transition-state theory on r²SCAN+rVV10 run on bare Mo(110) slab, reaction MoO2Cl2 → MoO2Cl* + Cl* at a full inhibitor layer of pyridine (bound by pyridine → C5H4N* + ½ H2; 4.6 per nm²), lateral cell area 1.54 nm², under 10 Pa of gas (remark: not checked against measurements; the adsorbed precursor is ionized, so this holds only at about one per cell; the product can fall back, so it assumes a further step that takes 1 s; with estimated vibrations) finished: log10 of the net rate per site in s⁻¹ at 250 °C, ignoring competing reactions = -5.5, log10 of the net rate per site in s⁻¹ at 400 °C, ignoring competing reactions = -7.4, log10 of the net rate per site in s⁻¹ at 550 °C, ignoring competing reactions = -8.6
transition-state theory on rev-vdW-DF2//r²SCAN+rVV10 run on bare W(110) slab, reaction [C8H17O3P]H* + HfCl4 → [C8H17O3P]HfCl3* + HCl at a full inhibitor layer of octylphosphonic acid (bound by OctPO3H2 → PC8H18O3* + ½ H2; 5.4 per nm²), less one molecule per cell,, lateral cell area 1.48 nm², under 10 Pa of gas (remark: not checked against measurements; from a constrained structure, not a true saddle; the final products' energy is unknown; the reference layer relaxed to a lower form; the top may be a constrained point on the way into the layer; with estimated vibrations) finished: log10 of the net rate per site in s⁻¹ at 150 °C, ignoring competing reactions = -36.1, log10 of the net rate per site in s⁻¹ at 250 °C, ignoring competing reactions = -29.4, log10 of the net rate per site in s⁻¹ at 350 °C, ignoring competing reactions = -24.8
transition-state theory on r²SCAN+rVV10 run on TiN(100) (clean surface), reaction Ru(EtCp)2 → C14H17Ru* + H* (by C-H scission, on the surface's metal atoms; Ru(EtCp)2 = bis(ethylcyclopentadienyl)ruthenium) at a full inhibitor layer of diethyl disulfide (bound by Et2S2 → 2 C2H5S*; 2.8 per nm²), less one molecule per cell,, lateral cell area 1.78 nm², under 10 Pa of gas (remark: not checked against measurements; assumes that the H is carried off; other bonds change too; with estimated vibrations) finished: log10 of the net rate per site in s⁻¹ at 150 °C, ignoring competing reactions = -15.5, log10 of the net rate per site in s⁻¹ at 250 °C, ignoring competing reactions = -12.7, log10 of the net rate per site in s⁻¹ at 350 °C, ignoring competing reactions = -10.8
transition-state theory on optB88-vdW//r²SCAN+rVV10 run on bare Co(0001) slab, reaction HfCl4 → HfCl3* + Cl* at a full inhibitor layer of trimethoxy(propyl)silane (bound by Si(nPr)(OMe)3 → SiC6H15O3* + ½ H2; 1.4 per nm²), less one molecule per cell,, lateral cell area 1.47 nm², under 10 Pa of gas (remark: not checked against measurements; from a constrained structure, not a true saddle; the product can fall back, so it assumes a further step that takes 1 s; with estimated vibrations) finished: log10 of the net rate per site in s⁻¹ at 150 °C, ignoring competing reactions = -0.9, log10 of the net rate per site in s⁻¹ at 250 °C, ignoring competing reactions = -0.5, log10 of the net rate per site in s⁻¹ at 350 °C, ignoring competing reactions = -0.2